isolated slab with 4 metal-atom layers built from bulk P21/c Hf0.5Zr0.5O2 in the (001) orientation, cations ordered in alternating Hf and Zr planes, 2 H2O per surface, in-plane cell area 27 Å² by r²SCAN+rVV10 (remark: not checked against measurements; sensitive to the arrangement of H) → magnitude of the vacuum potential step across the slab 0.18 eV, IE shift vs. bare film (from bulk Ev, avg. of both faces) -1.39 eV
Si(110), with one H on each top Si atom, after adsorbing 1.6 HF per nm², removal of one surface atom as SiHF2(g), 1.25 nm² cell by HSE06//r²SCAN+rVV10 (remark: not checked against measurements; a rebuilt layer, which a real surface needn't reach; an upper bound) → removal energy at the easiest site found, with any ligands taken from the surface 2.84 eV
polar orthorhombic (Pca21) Hf0.5Zr0.5O2 with Ca on 6.25% of the cation sites and compensating vacancies on 3.12% of the O sites, zero stress, one Hf15Zr15Ca2O62 special quasirandom structure (SQS) by LDA (remark: not checked against measurements) → lattice parameter a 5.201 Å, cell parameter b 5.002 Å, c-axis lattice constant 5.055 Å
gas-phase reaction Se(tBu)2 → Se(tBu) + tBu by CCSD(T)//PBE0-D3(BJ) → bond dissociation energy at 298 K (as an enthalpy) 242.9 kJ/mol